Calculated properties

| crystal | space group | method | result |
|---|---|---|---|
| monoclinic H3 I1 Li4 O3 | P21/m | r²SCAN + SOC | VB spin splitting 0.00 meV; k-linear spin-splitting coefficient of the valence band 0.00 eV Å; spin splitting of the conduction band 0.00 meV; CB spin-splitting coefficient α 0.00 eV Å |
| orthorhombic Br1 Cl3 Pt1 Rb2 | Amm2 | r²SCAN + SOC | VB spin splitting 0.00 meV; spin splitting of the conduction band 0.00 meV |
| α-GaTe | - | r²SCAN + SOC | VB spin splitting 0.00 meV; k-linear spin-splitting coefficient of the valence band 0.00 eV Å; spin splitting of the conduction band 0.00 meV; CB spin-splitting coefficient α 0.00 eV Å |
| monoclinic C7H3AgN2O2S | P21/c | r²SCAN + SOC | VB spin splitting 0.00 meV; k-linear spin-splitting coefficient of the valence band 0.00 eV Å; spin splitting of the conduction band 0.00 meV; CB spin-splitting coefficient α 0.00 eV Å |
| triclinic C21H28N2O6 | P1 | r²SCAN + SOC | VB spin splitting 0.00 meV; spin splitting of the conduction band 0.00 meV |
| matlockite-type YOCl | - | r²SCAN + SOC | VB spin splitting 0.00 meV; k-linear spin-splitting coefficient of the valence band 0.00 eV Å; spin splitting of the conduction band 0.00 meV; CB spin-splitting coefficient α 0.00 eV Å |
| α-BaCu2S2 | - | r²SCAN + SOC | VB spin splitting 0.00 meV; k-linear spin-splitting coefficient of the valence band 0.00 eV Å; spin splitting of the conduction band 0.00 meV; CB spin-splitting coefficient α 0.00 eV Å |
| Cs2KScAs2 | Ibam | r²SCAN + SOC | VB spin splitting 0.00 meV; k-linear spin-splitting coefficient of the valence band 0.00 eV Å; spin splitting of the conduction band 0.00 meV; CB spin-splitting coefficient α 0.00 eV Å |
| monoclinic Ce1 Na2 Pb3 Se6 | C2/m | r²SCAN + SOC | VB spin splitting 0.00 meV; k-linear spin-splitting coefficient of the valence band 0.00 eV Å; spin splitting of the conduction band 0.00 meV; CB spin-splitting coefficient α 0.00 eV Å |
| monoclinic C4H6NiS6 | P21/c | r²SCAN + SOC | VB spin splitting 0.00 meV; k-linear spin-splitting coefficient of the valence band 0.00 eV Å; spin splitting of the conduction band 0.00 meV; CB spin-splitting coefficient α 0.00 eV Å |
| Rb2LiIrH6 | P-3m1 | r²SCAN + SOC | VB spin splitting 0.00 meV; k-linear spin-splitting coefficient of the valence band 0.00 eV Å; spin splitting of the conduction band 0.00 meV; CB spin-splitting coefficient α 0.00 eV Å |
| BaHgOsO6 | C2 | r²SCAN + SOC | VB spin splitting 31 meV; spin splitting of the conduction band 100 meV |
| triclinic C10H10Br2Cu2N2 | P-1 | r²SCAN + SOC | VB spin splitting 0.00 meV; k-linear spin-splitting coefficient of the valence band 0.00 eV Å; spin splitting of the conduction band 0.00 meV; CB spin-splitting coefficient α 0.00 eV Å |
| monoclinic Br5 Mg1 Rb1 Zn1 | C2/c | r²SCAN + SOC | VB spin splitting 0.00 meV; k-linear spin-splitting coefficient of the valence band 0.00 eV Å; spin splitting of the conduction band 0.00 meV; CB spin-splitting coefficient α 0.00 eV Å |
| C5H8N2O5 | P-1 | r²SCAN + SOC | VB spin splitting 0.00 meV; k-linear spin-splitting coefficient of the valence band 0.00 eV Å; spin splitting of the conduction band 0.00 meV; CB spin-splitting coefficient α 0.00 eV Å |
| monoclinic Bi4 Hg1 S6 Se1 | C2/m | r²SCAN + SOC | VB spin splitting 0.00 meV; k-linear spin-splitting coefficient of the valence band 0.00 eV Å; spin splitting of the conduction band 0.00 meV; CB spin-splitting coefficient α 0.00 eV Å |
| rhombohedral K1 Rh1 Te2 | R-3m | r²SCAN + SOC | VB spin splitting 0.00 meV; k-linear spin-splitting coefficient of the valence band 0.00 eV Å; spin splitting of the conduction band 0.00 meV; CB spin-splitting coefficient α 0.00 eV Å |
| tetragonal Br4 Cl2 Fr2 Te1 | I4/mmm | r²SCAN + SOC | VB spin splitting 0.00 meV; k-linear spin-splitting coefficient of the valence band 0.00 eV Å; spin splitting of the conduction band 0.00 meV; CB spin-splitting coefficient α 0.00 eV Å |
| orthorhombic Ba1 Cd2 O3 | Pmmn | r²SCAN + SOC | VB spin splitting 0.00 meV; k-linear spin-splitting coefficient of the valence band 0.00 eV Å; spin splitting of the conduction band 0.00 meV; CB spin-splitting coefficient α 0.00 eV Å |
| LiCdBO3 | P-1 | r²SCAN + SOC | VB spin splitting 0.00 meV; k-linear spin-splitting coefficient of the valence band 0.00 eV Å; spin splitting of the conduction band 0.00 meV; CB spin-splitting coefficient α 0.00 eV Å |
| orthorhombic ordered RbI0.75Br0.25 | Cmmm | r²SCAN + SOC | VB spin splitting 0.00 meV; k-linear spin-splitting coefficient of the valence band 0.00 eV Å; spin splitting of the conduction band 0.00 meV; CB spin-splitting coefficient α 0.00 eV Å |
| rhombohedral As1 Bi1 Se3 | R3m | r²SCAN + SOC | VB spin splitting 110 meV; k-linear spin-splitting coefficient of the valence band 1.4 eV Å; spin splitting of the conduction band 110 meV; CB spin-splitting coefficient α 1.9 eV Å |
| NaH2I | Pmmn | r²SCAN + SOC | VB spin splitting 0.00 meV; k-linear spin-splitting coefficient of the valence band 0.00 eV Å; spin splitting of the conduction band 0.00 meV; CB spin-splitting coefficient α 0.00 eV Å |
| C19H13ClN2 | P-1 | r²SCAN + SOC | VB spin splitting 0.00 meV; k-linear spin-splitting coefficient of the valence band 0.00 eV Å; spin splitting of the conduction band 0.00 meV; CB spin-splitting coefficient α 0.00 eV Å |
| Ru2OBr8 | C2/m | r²SCAN + SOC | VB spin splitting 0.00 meV; k-linear spin-splitting coefficient of the valence band 0.00 eV Å; spin splitting of the conduction band 0.00 meV; CB spin-splitting coefficient α 0.00 eV Å |
| trigonal Cd2 Mg1 O3 | P-3m1 | r²SCAN + SOC | VB spin splitting 0.00 meV; k-linear spin-splitting coefficient of the valence band 0.00 eV Å; spin splitting of the conduction band 0.00 meV; CB spin-splitting coefficient α 0.00 eV Å |
| C12H14O16Zn3 | P-1 | r²SCAN + SOC | VB spin splitting 0.00 meV; k-linear spin-splitting coefficient of the valence band 0.00 eV Å; spin splitting of the conduction band 0.00 meV; CB spin-splitting coefficient α 0.00 eV Å |
| tetragonal Br2 Cl4 Rb2 Th1 | I4/mmm | r²SCAN + SOC | VB spin splitting 0.00 meV; k-linear spin-splitting coefficient of the valence band 0.00 eV Å; spin splitting of the conduction band 0.00 meV; CB spin-splitting coefficient α 0.00 eV Å |
| monoclinic Cs1 Cu3 S4 Ti1 | P21/m | r²SCAN + SOC | VB spin splitting 0.00 meV; k-linear spin-splitting coefficient of the valence band 0.00 eV Å; spin splitting of the conduction band 0.00 meV; CB spin-splitting coefficient α 0.00 eV Å |
| monoclinic H1 O7 P2 Tl1 | P21/c | r²SCAN + SOC | VB spin splitting 0.00 meV; k-linear spin-splitting coefficient of the valence band 0.00 eV Å; spin splitting of the conduction band 0.00 meV; CB spin-splitting coefficient α 0.00 eV Å |
| CsKHgCl4 | P21/m | r²SCAN + SOC | VB spin splitting 0.00 meV; k-linear spin-splitting coefficient of the valence band 0.00 eV Å; spin splitting of the conduction band 0.00 meV; CB spin-splitting coefficient α 0.00 eV Å |
| triclinic Br10 La6 Ru1 | P-1 | r²SCAN + SOC | VB spin splitting 0.00 meV; k-linear spin-splitting coefficient of the valence band 0.00 eV Å; spin splitting of the conduction band 0.00 meV; CB spin-splitting coefficient α 0.00 eV Å |